Calculated properties

Formula	Space group	Case	Functional	D_calc [g/cc]	Average nearest-neighbor distance ⟨dNN⟩ [Å]	Lattice parameter along the a axis [Å]	c lattice constant [Å]
Al2SeS	P-6m2	P-6m2 order with 0% unlike pairs	r2SCAN+D3(BJ)	2.954	2.373	3.646	32.22